DFT results

## α-Al2O3(1-102) after hydroxylation, with 4.1 OH/nm² in terminal and 4.1 OH/nm² in bridging positions, C atom (bonded to 2 C and N) of intact adsorbed aniline, coverage 0.82 per nm²
r2SCAN+rVV10 results
bonded C–C distance: 1.39 Å
C-N bond distance: 1.43 Å
height above the topmost non-hydrogen atom of the adsorbate-free surface: 1.3 Å